Calculated properties

Crystal; Case; Theory; Remark; Nuclear quadrupole coupling constant C_Q of ¹⁷O [MHz]; EFG asymmetry parameter η
a-InGaZnO4 (cooling rate 270 K/ps); O atom (bonded to 1 In, 2 Ga and 1 Zn at 1.92 to 2.23 Å), no defects, quench #1; r2SCAN meta-GGA; "such values missed their lab check; a learned potential made the glass"; -2.46; 0.82